AM05 predicts that uvarovite (Ca$_{3}$Cr$_{2}$Si$_{3}$O$_{12}$) has a bulk modulus of 150 GPa. Experiment gives it a bulk modulus of 165.2 GPa (uvarovite).